compound & symmetry & case & functional & result \\
\hline
AlGa₃N₃Sb & P3m1, No. 156 & +1% biaxial strain in the (0001) plane & rev-vdW-DF2 & volume 15.4 Å³/atom \\
diamond cubic Si & - & - & GFN1-xTB (tight binding) & energy relative to the I-43m structure -121.9 meV/atom \\
TiZrPb₂O₆ & P4/mmm, No. 123 & - & DFT-LDA & formation energy -2.73 eV/atom \\
HgPbTe₂ & R3̄m, No. 166 & - & PET-OMAD-S (machine-learned potential) & volume 30.0 Å³/atom \\
Cu₃Pt₂Co₃ & P4mm, No. 99 & -3% biaxial strain in the (001) plane & GGA-PBEsol & net magnetic moment 0.69 μB/atom \\
AgNaSe & P4/nmm, No. 129 & -0.75% biaxial strain in the (001) plane & PBE+D3(BJ) & volume 20.7 Å³/atom \\
MnVHf & Imma, No. 74 & - & WC & density of states within about 0.2 eV of the Fermi level 0.665 states/eV per atom \\
Nb₆CP₅ & P2/m, No. 10 & at 3 GPa & GGA-PBEsol & longest distance from C to its first shell of neighbours 2.229 Å; change in volume -1.534 % \\